{"compound": "CaPtAu3", "space_group": "Cmcm", "method": "r2SCAN", "permittivity at 633 nm (ε1)": -1.8, "permittivity at 633 nm (ε2)": 18}
{"compound": "BaFe(AsO4)2", "space_group": "C2/m", "method": "r2SCAN+U", "distance to the next valence band of its spin [eV]": 0.11}
{"compound": "Y2NiPt3Si4", "space_group": "P-4m2", "method": "r2SCAN", "interband ε2 (0.5 eV)": 48, "interband ε2 (0.75 eV)": 25, "interband ε2 (1 eV)": 25, "interband ε2 (1.25 eV)": 23, "interband ε2 (1.5 eV)": 15, "interband ε2 (2 eV)": 11}
{"compound": "LaPtAgAl5", "space_group": "Imm2", "method": "r2SCAN", "mean Bader charge (La) [e]": 1.51, "mean Bader charge (Pt) [e]": -4.22, "mean Bader charge (Ag) [e]": -2.60, "mean Bader charge (Al) [e]": 1.06}